rev-vdW-DF2//r²SCAN+rVV10 predicts that the reaction [C4H9S]* + MoCl5 → Cl* + [C4H9S]MoCl4* at a full inhibitor layer of butanethiol (bound by BuSH → C4H9S* + ½ H2; 5.6 per nm²) on clean TiN(100) (1.78 nm² surface unit cell) (remark: not checked against measurements; from a constrained structure, not a true saddle; the reference layer relaxed to a lower form; the top may be a constrained point on the way into the layer) has an E_TS − E(separated reactants) of 1.51 eV.
ωB97M-V//r²SCAN+rVV10 gives the reaction [C4H7O2]* + Ru(tmm)(CO)3 → [C4H7O2]Ru(tmm)(CO)2* + CO (Ru(tmm)(CO)3 = tricarbonyl(trimethylenemethane)ruthenium) at a full inhibitor layer of butanoic acid (bound by nPrCOOH + OH* → C4H7O2* + H2O; 3.4 per nm²) on non-crystalline SiO2 with 4.1 surface OH groups per square nanometer (1.45 nm² surface unit cell) (remark: not checked against measurements; an unconfirmed saddle; one patch of a glass that a learned potential made; the slab has a lower form) an E_TS − E(separated reactants) of 1.11 eV and an activation energy from the adsorbed state of 1.86 eV.
r²SCAN+rVV10 predicts that the reaction RuCpEt(CO)2 → C9H9O2Ru* + H* (by C-H scission; RuCpEt(CO)2 = dicarbonyl(cyclopentadienyl)(ethyl)ruthenium) at a full inhibitor layer of acetylacetone (enol) (bound by Hacac → C5H7O2* + ½ H2; 2.5 per nm²), less one molecule per cell, on Ru(0001) (clean surface) (1.57 nm² surface unit cell) (remark: not checked against measurements) has an E_TS − E(separated reactants) of -0.84 eV, an activation energy from the adsorbed state of 0.08 eV, a TS energy on the inhibited surface relative to that on the uninhibited surface, each at its best site of 2.20 eV and a ΔE, separated reactants → adsorbed products of -1.34 eV.
optB88-vdW//r²SCAN+rVV10 predicts that the reaction [C2H5O]* + MoO2Cl2 → Cl* + [C2H5O]MoO2Cl at a full inhibitor layer of ethanol (bound by EtOH + OH* → C2H5O* + H2O; 5.4 per nm²), less one molecule per cell, on amorphous Al2O3 with 7.2 OH per nm² (1.11 nm² cell) (remark: not checked against measurements; one patch of a glass that a learned potential made; the slab has a lower form) has an E_TS − E(separated reactants) of -0.63 eV, an activation energy from the adsorbed state of 0.40 eV, a ΔE, separated reactants → adsorbed products of -0.90 eV and an overall energy change of reaction from isolated reactants to isolated products of -0.28 eV.
HSE06-D3(BJ)//r²SCAN+rVV10 gives the reaction [C5H13O2Si]* + Ru(EtCp)2 → EtCp* + [C5H13O2Si]Ru(EtCp)* (Ru(EtCp)2 = bis(ethylcyclopentadienyl)ruthenium) at a full inhibitor layer of trimethoxy(propyl)silane (bound by Si(nPr)(OMe)3 + H* → SiC5H13O2* + CH4O; 2.5 per nm²) on non-crystalline HfO2 with 6.7 surface OH groups per square nanometer (1.19 nm² surface unit cell) (remark: not checked against measurements; from a constrained structure, not a true saddle; one patch of a glass that a learned potential made) an E_TS − E(separated reactants) of 4.27 eV and an activation energy from the adsorbed state of 5.01 eV.
r²SCAN+rVV10 gives the reaction MoOF4 → MoF4* + O* at a full inhibitor layer of acetylacetone (enol) (bound by Hacac → C5H7O2* + ½ H2; 3.3 per nm²) on Mo(110) (clean surface) (1.54 nm² surface unit cell) (remark: not checked against measurements; from a constrained structure, not a true saddle) an E_TS − E(separated reactants) of -0.30 eV and a TS energy on the inhibited surface relative to that on the uninhibited surface, each at its best site of 3.79 eV.
optB88-vdW//r²SCAN+rVV10 gives the reaction HfCp(OMe)3 → C8H13HfO3* + H* (by C-H scission; HfCp(OMe)3 = (cyclopentadienyl)trimethoxohafnium) at a full inhibitor layer of bis(dimethylamino)dimethylsilane (bound by SiMe2(NMe2)2 → SiC4H12N* + C2H6N*; 1.3 per nm²) on bare W(110) (1.48 nm² cell) (remark: not checked against measurements) an E_TS − E(separated reactants) of 0.73 eV, an activation energy from the adsorbed state of 1.52 eV, a TS energy on the inhibited surface relative to that on the uninhibited surface, each at its best site of 3.17 eV and a ΔE, separated reactants → adsorbed products of 0.00 eV.
optB88-vdW//r²SCAN+rVV10 gives the reaction [CH3O3S]* + MoO2Cl2 → Cl* + [CH3O3S]MoO2Cl at a full inhibitor layer of methanesulfonic acid (bound by MeSO3H + NH2* → CH3SO3* + NH3; 3.4 per nm²), less one molecule per cell, on amorphous Si3N4 with 4.3×10¹⁴ cm⁻² NH2 and 4.3×10¹⁴ cm⁻² NH (1.16 nm² surface unit cell) (remark: not checked against measurements; its edge-sharing tetrahedra may be unusually reactive; one patch of a glass that a learned potential made; the slab has a lower form) an E_TS − E(separated reactants) of 1.28 eV, an activation energy from the adsorbed state of 2.39 eV, a ΔE, separated reactants → adsorbed products of -0.26 eV and an overall energy change of reaction from isolated reactants to isolated products of 0.96 eV.
rev-vdW-DF2 on r²SCAN+rVV10 geometries gives the reaction Si-C + NH3 → Si-NH2 + H-C of one molecule with one Si-C bond in hydrogenated amorphous silicon carbonitride (SiCN:H) with 39% H (modelled as Si36N22C28H54) (at one 1.96 Å bond picked for a low transition state, with the attacked Si bonded to 1 N and 3 C, and the leaving C to 1 H and 3 Si at angles of 102°, 111° and 121° to the bond) (remark: barely checked against measurements; the glass is a bond-switching model; probably about 0.2 eV too low, to judge by coupled cluster on molecules) a transition-state energy relative to the gas-phase molecule and pristine glass of 0.69 eV and an activation energy E_a from the lowest-energy pre-reaction state at the bond of 1.00 eV.
rev-vdW-DF2//r²SCAN+rVV10 gives the reaction [C2H5O]* + Hf(NMe2)4 → NMe2* + [C2H5O]Hf(NMe2)3 (Hf(NMe2)4 = tetrakis(dimethylamido)hafnium) at a full inhibitor layer of ethanol (bound by EtOH → C2H5O* + ½ H2; 5.4 per nm²), less one molecule per cell, on Co(0001) (clean surface) (1.47 nm² surface unit cell) (remark: not checked against measurements; an unconfirmed saddle; the reference layer relaxed to a lower form) an E_TS − E(separated reactants) of 1.18 eV and an activation energy from the adsorbed state of 1.73 eV.
rev-vdW-DF2//r²SCAN+rVV10 gives the reaction O-H* + MoCl5 → O-MoCl4* + HCl at a full inhibitor layer of bis(dimethylamino)dimethylsilane (bound by SiMe2(NMe2)2 + H* → SiC4H12N* + C2H7N; 2.3 per nm²) on hydroxylated m-ZrO2(-111) slab carrying 4.5 bridging OH per nm² (1.33 nm² surface unit cell) (remark: not checked against measurements; a structure isn't fully relaxed; from a constrained structure, not a true saddle; the reference layer relaxed to a lower form) an E_TS − E(separated reactants) of 3.02 eV, an activation energy from the adsorbed state of 3.41 eV and a TS energy on the inhibited surface relative to that on the uninhibited surface, each at its best site of 4.72 eV.
rev-vdW-DF2//r²SCAN+rVV10 gives the reaction Ru(EtCp)2 → C14H17Ru* + H* (by C-H scission; Ru(EtCp)2 = bis(ethylcyclopentadienyl)ruthenium) at a full inhibitor layer of hexanethiol (bound by HexSH → C6H13S* + ½ H2; 6.1 per nm²) on Cu(111) (clean surface) (1.48 nm² surface unit cell) (remark: not checked against measurements; a surface atom is drawn up, over an unknown barrier; from a constrained structure, not a true saddle) an E_TS − E(separated reactants) of 5.69 eV, an activation energy from the adsorbed state of 6.06 eV and a TS energy on the inhibited surface relative to that on the uninhibited surface, each at its best site of 5.35 eV.
HSE06-D3(BJ)//r²SCAN+rVV10 predicts that the reaction O-H* + Hf(NMe2)4 → O-Hf(NMe2)3* + HNMe2 (Hf(NMe2)4 = tetrakis(dimethylamido)hafnium) at a full inhibitor layer of butanethiol (bound by BuSH + OH* → C4H9S* + H2O; 2.7 per nm²), less one molecule per cell, on non-crystalline TiO2 with 4.1 surface OH groups per square nanometer (1.46 nm² surface unit cell) (remark: not checked against measurements; from a constrained structure, not a true saddle; one patch of a glass that a learned potential made; the true top may be higher) has an E_TS − E(separated reactants) of -1.51 eV, an activation energy from the adsorbed state of 0.49 eV and a TS energy on the inhibited surface relative to that on the uninhibited surface, each at its best site of 0.81 eV.
r²SCAN on r²SCAN+rVV10 geometries predicts that the reaction La-O + H2O → La-OH + H-O of one molecule with one La-O bond in a-La2Si2O7 (one typical site with d(La–O) = 2.51 Å, CN(attacked La) = 7 O, CN(leaving O) = 1 Si + 2 La, angles at O = 97° and 136° to this bond) (remark: barely checked against measurements; a learned potential made the glass; other bonds change too; probably about 0.2 eV too low, to judge by coupled cluster on molecules; the search is unsure in glasses with a metal) has a transition-state energy relative to the gas-phase molecule and pristine glass of 0.47 eV and an activation energy E_a from the lowest-energy pre-reaction state at the bond of 0.54 eV.
r²SCAN+rVV10 gives the reaction Hf(NMe2)4 → Hf(NMe2)3* + NMe2* (Hf(NMe2)4 = tetrakis(dimethylamido)hafnium) at a full inhibitor layer of (dimethylamino)trimethylsilane (bound by SiMe3(NMe2) → SiC3H9* + C2H6N*; 1.3 per nm²), less one molecule per cell, on bare C54 TiSi2(001) surface (1.57 nm² surface unit cell) (remark: not checked against measurements; the slab has a lower form) an E_TS − E(separated reactants) of -2.69 eV, an activation energy from the adsorbed state of 0.25 eV, a TS energy on the inhibited surface relative to that on the uninhibited surface, each at its best site of 0.13 eV and a ΔE, separated reactants → adsorbed products of -2.98 eV.
PBE0-D3(BJ) on r²SCAN+rVV10 geometries predicts that the reaction B-N + HF → B-F + H-N of one molecule with one B-N bond in amorphous Si28B24N54C8H10 cell representing SiBCN with 8 at.% H (at one 1.44 Å bond picked for a low transition state, with the attacked B bonded to 3 N, and the leaving N to 1 H, 1 B and 1 Si at angles of 116° and 118° to the bond) (remark: barely checked against measurements; the glass is a bond-switching model; this glass's gap and easiest reactions may be those of defects; probably about 0.2 eV too low, to judge by coupled cluster on molecules; the highest of 2 saddles; the attacked bond doesn't fully break) has a transition-state energy relative to the gas-phase molecule and pristine glass of -0.06 eV and an activation energy E_a from the lowest-energy pre-reaction state at the bond of 0.55 eV.